the reaction cyclo[CCHCHCHCHCH]* + O* → cyclo[CCCHCHCHCH]* + OH* on Ir(211) | r2SCAN+rVV10//rev-vdW-DF2 (remark: not checked against measurements) | ΔE_rxn (species adsorbed separately): 0.37 eV
non-crystalline InGaZnO4 formed by cooling at 270 kelvin per picosecond, In atom (bonded to 6 O; 3.88 Å from the defect) at an O vacancy holding one H (charge +1; as H on metal; the missing O was bonded to 2 In and 2 Ga; nearest metals Ga at 1.8 Å, In at 2.1 Å, Ga at 2.3 Å, In at 2.5 Å and In at 3.6 Å) | DFT-r2SCAN (remark: not checked against measurements; a learned potential made the glass; without the cell's charged background, about 0.2 eV higher per unit of positive charge; with the core hole its sign may differ) | In 1s XPS binding energy shift (initial-state approximation) referenced to the mean of all In sites in the defect-free film: -0.08 eV | change in the atom's initial-state In 1s binding energy on introducing the defect: 0.11 eV